Calculated properties

LuWB₄ (Pbam), temperature: 300
functional: derived from AMSET without the carriers' screening of phonons (r²SCAN's bands fitted to HSE06's, with spin-orbit coupling), and from the phonons' Boltzmann equation (r²SCAN)
peak p-type ZT at 600 K with the lattice thermal conductivity scaled from 300 K: 0.26